H2O on amorphous Al2O3 with fluorine at 7.2 per nm², coverage 0.90 × 10¹⁴ cm⁻², molecular state; r2SCAN+rVV10 (remark: not checked against measurements; one small patch, and a learned potential made the glass; the surface is metastable, as it has a lower form; a bond of the surface opens); E_ads (negative for stable adsorption) -1.39 eV
imidazole adsorbed on Ru(0001), with a quarter layer of O in hcp hollows (2×2), coverage 0.99 × 10¹⁴ cm⁻², molecular state; vdW-DF2 (remark: not checked against measurements); E_ads (negative for stable adsorption) -1.29 eV
SiCl4 on mono-F-terminated Si(100)-(2×1), both dimer atoms carrying one F each, coverage 0.85 × 10¹⁴ cm⁻², molecular state; RPA+rSE@PBEsol//r2SCAN+rVV10 (remark: not checked against measurements); E_ads (negative for stable adsorption) -0.31 eV
SiCl4 on the silanol-free α-quartz SiO2(0001) surface terminated by Si–O–Si bridges, coverage 0.70 × 10¹⁴ cm⁻², molecular state; r2SCAN+rVV10 (remark: not checked against measurements); E_ads (negative for stable adsorption) -0.34 eV
pyridine adsorbed on hydroxylated monoclinic HfO2(-111), with 2.3 terminal OH, 2.3 bridging OH and 2.3 H2O per nm², coverage 0.76 × 10¹⁴ cm⁻², molecular state; HSE06-D3//r2SCAN+rVV10 (remark: not checked against measurements); E_ads (negative for stable adsorption) -1.27 eV
XeF2 adsorbed on a β-Si3N4(0001) surface terminated with 6.0 OH nm⁻² and 6.0 NH nm⁻², coverage 0.67 × 10¹⁴ cm⁻², molecular state; r2SCAN+rVV10 (remark: not checked against measurements; the surface is metastable, as it has a lower form; at best metastable, as a reacted form is lower in r2SCAN+rVV10); E_ads (negative for stable adsorption) -0.50 eV
trimethyl(pyrrolidino)silane adsorbed on hydroxylated anatase TiO2(001), with 4.7 terminal OH per nm², coverage 0.78 × 10¹⁴ cm⁻², molecular state; ωB97M-V//r2SCAN+rVV10 (remark: not checked against measurements; the real surface's reconstruction is left out; at best metastable, as a reacted form is lower in r2SCAN+rVV10); E_ads (negative for stable adsorption) -1.10 eV
CH3CH2CH3 adsorbed on Rh(111); optB88-vdW//rev-vdW-DF2 (remark: the same calculation in rev-vdW-DF2 missed its lab check); adsorption energy (negative values indicate binding) -0.50 eV; ΔEf [CH4(g)/H2(g) reference] 0.83 eV